Q: What does DFT (r2SCAN) give for N35Si5Ta10Zr50 glass (remark: a learned potential made the glass; this method failed its lab check)?
A: The total thermal conductivity (600 K) is 6.19 W/(m K).

Task: estimate the DFT (r2SCAN) result for B40Mo37N10W13 glass (remark: a learned potential made the glass; this method failed its lab check).
Answer: total thermal conductivity (100 K) 1.83 W/(m K), total thermal conductivity (150 K) 2.60 W/(m K), total thermal conductivity (200 K) 3.32 W/(m K), total thermal conductivity (250 K) 4.02 W/(m K), total thermal conductivity (400 K) 6.10 W/(m K) and total thermal conductivity (500 K) 7.52 W/(m K)

Q: What does DFT (r2SCAN) give for glassy Al22Nb12Ni59W7 (remark: a learned potential made the glass; some cells are partly ordered; this method failed its lab check)?
A: The total thermal conductivity (600 K) is 9.92 W/(m K).

Task: estimate the DFT (r2SCAN) result for glassy Si32Zr68 (remark: a learned potential made the glass; this method failed its lab check).
Answer: total thermal conductivity (100 K) 1.62 W/(m K), total thermal conductivity (150 K) 2.29 W/(m K), total thermal conductivity (200 K) 2.93 W/(m K), total thermal conductivity (250 K) 3.55 W/(m K), total thermal conductivity (400 K) 5.43 W/(m K) and total thermal conductivity (500 K) 6.71 W/(m K)